alpha-quartz SiO2 (P3221), Hf on Si's site next to P on Si's site, charge 0, spin 1/2, about C1 symmetry, nucleus: P with 4 O at 1.58 to 1.73 Å, part of the defect and with the most spin by hybrid DFT (HSE06) (remark: this charge is never the stable one; the isotropic part lacks core polarization) → principal ³¹P hyperfine value (smallest in size) 3275 MHz, principal ³¹P hyperfine value (middle in size) 3310 MHz, principal ³¹P hyperfine value (largest in size) 3736 MHz
monoclinic hafnia (No. 14), complex of zirconium substituting for hafnium and tantalum substituting for hafnium, charge -1, spin 1, about C1 symmetry, nucleus: Hf with 7 O at 2.06 to 2.24 Å, 4.04 Å from the atom with the most spin by PBEsol on HSE06 geometries → net spin on the atom (in its Voronoi cell) 0.015 electrons